First-principles data

As measured, unstrained Pb3O4 (P42/mbc) has a band gap of 2.1 eV (diffuse reflectance spectroscopy). We ran r2SCAN on Pb3O4 in Pbam (+4.5% uniaxial strain along [010], other dimensions held) and found that its calculated energy band gap is 1.30 eV.

When tetragonal La4Pd2Zn2BC in I4/mmm (+1.2% axial strain in the [100] direction) is calculated with PBEsol, the calculated energy band gap is 0.00 eV.

When hexagonal AuAl in P-6m2 is calculated with EAM (force field) (remark: without LO-TO splitting), the top zone-centre optical mode is 227 cm⁻¹.

When hexagonal BaAuSi in P-6m2 is calculated with HSEsol, the volume per atom is 26.4 Å³/atom.

We ran PET-OMat-S (machine-learned potential) on orthorhombic Nb2PdSi2 in Immm (-1.5% axial strain in the [100] direction) and found that its softest optical mode frequency at q = 0 (negative if unstable) is 86.81 cm⁻¹.

When ferruccite (NaBF4) (at 3 GPa) is calculated with HSE06, the distance from fluorine to the furthest atom in its first coordination sphere is 1.394 Å and the ΔV/V is -9.240 %.

When monoclinic Hf2ZrSnSe8 in C2/m is calculated with rev-vdW-DF2 (remark: doubtful: it includes the strain energy of another functional's geometry), the formation enthalpy is -1.06 eV atom⁻¹.

In experiments on FeB (Pnma), the density is 6.75 g/cm³. When hexagonal FeB in P-6m2 is calculated with r2SCAN, the crystallographic density Dx is 6.902 g/cm3, the average nearest-neighbor distance ⟨dNN⟩ is 2.024 Å, the a-axis length is 2.632 Å, the lattice parameter c is 2.673 Å and the Fe-site bond length averaged over the 6 nearest neighbours is 2.024 Å.

We ran AM05 on hexagonal CsRbSc2O4 in P-6m2 and found that its volume per atom is 15.2 Å³/atom.

We ran r2SCAN on Fe4Sn3 in I4/mmm and found that its density of states N(E) averaged over approximately EF ± 0.2 eV is 0.529 states/eV per atom, its degree of spin polarisation around EF is -41.73 % and its max. atomic spin moment ms is 2.804 Bohr magnetons.

We ran rev-vdW-DF2 on monoclinic CuNCO in P21/m and found that its volume per atom is 13.7 Å³/atom.

When monoclinic Na2In3Br5 in C2/m is calculated with rev-vdW-DF2, the calculated Eg^dir is 2.004 eV.